r²SCAN predicts that orthorhombic LiNiS5U2 [Cmc21, orthorhombic] has a N(EF) with SOC of 0.45 per eV per atom. r²SCAN gives tetragonal Ir2Si2Tb [I4/mmm, tetragonal] a N(EF) with SOC of 0.37 per eV per atom.